DFT results

CePdIn5 (P4/mmm)
functional: r²SCAN
nearest-neighbour Pd–In distance: 2.80 Å
In–In nearest-neighbor distance: 3.00 Å
nearest-neighbour Ce–In distance: 3.27 Å